the reaction CH2C(O)CCHCHC* + O* → CHC(O)CCHCHC* + OH* on Rh(211) | harmonic transition-state theory on r2SCAN+rVV10//rev-vdW-DF2 (remark: the same calculation in rev-vdW-DF2 missed its lab check on barriers; the slab's lower magnetic state isn't used) | log10 k_fwd (s⁻¹ per site, unit coverages) at 200 °C: -0.3 | log10 k_fwd (s⁻¹ per site, unit coverages) at 300 °C: 2.0 | log10 k_fwd (s⁻¹ per site, unit coverages) at 400 °C: 3.6 | log10 of the backward rate constant in site⁻¹ s⁻¹ at 300 °C and unit coverages: -0.5
the reaction Ti(CH3)2Cp2* → Ti(CH2)(CH3)Cp2* + H* on Si-terminated C49-TiSi2(021) (axes a < c < b) | harmonic transition-state theory on optB88-vdW//rev-vdW-DF2 (remark: the same calculation in rev-vdW-DF2 missed its lab check on barriers) | log₁₀ of the forward rate constant k_f (s⁻¹) at 200 °C: 0.8 | log₁₀ of the forward rate constant k_f (s⁻¹) at 300 °C: 2.9 | log₁₀ of the forward rate constant k_f (s⁻¹) at 400 °C: 4.4 | log10 of the backward rate constant in site⁻¹ s⁻¹ at 300 °C and unit coverages: -2.0 | log10 of the probability of reaction per surface impingement from the gas at 300 °C: -4.4
reaction Ni(EtCp)2* → Ni(EtCp)* + (EtCp)* on Si-terminated NiSi2(111) | harmonic transition-state theory on r2SCAN+rVV10//rev-vdW-DF2 (remark: the same calculation in rev-vdW-DF2 missed its lab check on barriers; the path may rise further; only an estimate, as no saddle converged) | log₁₀ of the forward rate constant k_f (s⁻¹) at 200 °C: 5.2 | log₁₀ of the forward rate constant k_f (s⁻¹) at 300 °C: 6.7 | log₁₀ of the forward rate constant k_f (s⁻¹) at 400 °C: 7.7 | log10 of the backward rate constant in site⁻¹ s⁻¹ at 300 °C and unit coverages: -10.1 | log10 of the probability of reaction per surface impingement from the gas at 300 °C: -1.3
surface reaction CH₂CH(ads) → C₂H₂(ads) + H(ads) on ScSi(010) with mixed Sc/Si termination (c < a < b) | harmonic transition-state theory on rev-vdW-DF2 (remark: this method missed its lab check on barriers) | log₁₀ of the forward rate constant k_f (s⁻¹) at 200 °C: 1.9 | log₁₀ of the forward rate constant k_f (s⁻¹) at 300 °C: 3.6 | log₁₀ of the forward rate constant k_f (s⁻¹) at 400 °C: 4.9
reaction Ti(N(CH3)2)2(CH3)Cl* → Ti(N(CH3)2)2Cl* + CH3* on Al-terminated γ-TiAl(110) | harmonic transition-state theory on rev-vdW-DF2 (remark: this method missed its lab check on barriers) | log₁₀ of the forward rate constant k_f (s⁻¹) at 200 °C: 7.6 | log₁₀ of the forward rate constant k_f (s⁻¹) at 300 °C: 8.7 | log₁₀ of the forward rate constant k_f (s⁻¹) at 400 °C: 9.4 | log10 of the backward rate constant in site⁻¹ s⁻¹ at 300 °C and unit coverages: 5.6
dissociation of adsorbed CoCl₂ into adsorbed CoCl and Cl on the Co/Si-terminated CoSi(100) surface | harmonic transition-state theory on r2SCAN+rVV10//rev-vdW-DF2 (remark: the same calculation in rev-vdW-DF2 missed its lab check on barriers; the energy of spin polarization is rev-vdW-DF2's; the slab's lower magnetic state isn't used) | log₁₀ of the forward rate constant k_f (s⁻¹) at 200 °C: 4.9 | log₁₀ of the forward rate constant k_f (s⁻¹) at 300 °C: 6.3 | log₁₀ of the forward rate constant k_f (s⁻¹) at 400 °C: 7.3 | log10 of the backward rate constant in site⁻¹ s⁻¹ at 300 °C and unit coverages: 11.0 | log10 of the probability of reaction per surface impingement from the gas at 300 °C: 0.0
reaction MoF* → Mo* + F* on Si-terminated tetragonal MoSi2(112) precovered with 12.1 F per nm², 1.24 nm² cell | harmonic transition-state theory on r2SCAN+rVV10//rev-vdW-DF2 (remark: the same calculation in rev-vdW-DF2 missed its lab check on clean surfaces' barriers; the surface itself rearranges; the barrier may be too high, as the path starts above the reactants' lowest state; the layer rearranges into a higher form than its reference, and a lower one may exist; may include a further rebuilding of the surface; may be too fast, as any rise to the separated fragments isn't counted) | log₁₀ of the forward rate constant k_f (s⁻¹) at 200 °C: -11.7 | log₁₀ of the forward rate constant k_f (s⁻¹) at 300 °C: -7.5 | log₁₀ of the forward rate constant k_f (s⁻¹) at 400 °C: -4.6
the reaction SiHI* → SiI* + H* on Si-terminated CoSi2(111) | harmonic transition-state theory on RPBE//rev-vdW-DF2 | log₁₀ of the forward rate constant k_f (s⁻¹) at 200 °C: 4.7 | log₁₀ of the forward rate constant k_f (s⁻¹) at 300 °C: 6.2 | log₁₀ of the forward rate constant k_f (s⁻¹) at 400 °C: 7.3 | log10 of the backward rate constant in site⁻¹ s⁻¹ at 300 °C and unit coverages: 3.4
the reaction CHC* → C2* + H* on Ru(0001) precovered with 3.9 CN per nm², 1.02 nm² cell | harmonic transition-state theory on RPBE//rev-vdW-DF2 | log₁₀ of the forward rate constant k_f (s⁻¹) at 200 °C: -0.7 | log₁₀ of the forward rate constant k_f (s⁻¹) at 300 °C: 1.8 | log₁₀ of the forward rate constant k_f (s⁻¹) at 400 °C: 3.5 | log10 of the backward rate constant in site⁻¹ s⁻¹ at 300 °C and unit coverages: 8.3
loss of SiI₂ from cyclo[CH(SiI₂)CHCHCHCH](a) to give Cp(a) + SiI₂(a) on δ-phase Ni₂Si (Ni-terminated (100) surface, cell edges b < a < c) | harmonic transition-state theory on optB88-vdW//rev-vdW-DF2 (remark: the same calculation in rev-vdW-DF2 missed its lab check on barriers) | log₁₀ of the forward rate constant k_f (s⁻¹) at 200 °C: 2.1 | log₁₀ of the forward rate constant k_f (s⁻¹) at 300 °C: 4.3 | log₁₀ of the forward rate constant k_f (s⁻¹) at 400 °C: 5.8
SiBr(CH₃)₃(ads) → Si(CH₃)₃(ads) + Br(ads) on the Mo(110) surface | harmonic transition-state theory on optB88-vdW//rev-vdW-DF2 (remark: the same calculation in rev-vdW-DF2 missed its lab check on barriers) | log₁₀ of the forward rate constant k_f (s⁻¹) at 200 °C: 9.3 | log₁₀ of the forward rate constant k_f (s⁻¹) at 300 °C: 9.8 | log₁₀ of the forward rate constant k_f (s⁻¹) at 400 °C: 10.2 | log10 of the backward rate constant in site⁻¹ s⁻¹ at 300 °C and unit coverages: -3.0 | log10 of the probability of reaction per surface impingement from the gas at 300 °C: 0.0
the reaction Hdmap* → dmap* + H* on Al/Ni-terminated NiAl(110), Hdmap: 1-dimethylamino-2-propanol, dmap: 1-dimethylamino-2-propoxide | harmonic transition-state theory on rev-vdW-DF2 (remark: this method missed its lab check on barriers) | log₁₀ of the forward rate constant k_f (s⁻¹) at 200 °C: 10.1 | log₁₀ of the forward rate constant k_f (s⁻¹) at 300 °C: 10.4 | log₁₀ of the forward rate constant k_f (s⁻¹) at 400 °C: 10.7 | log10 of the backward rate constant in site⁻¹ s⁻¹ at 300 °C and unit coverages: 3.9 | log10 of the probability of reaction per surface impingement from the gas at 300 °C: 0.0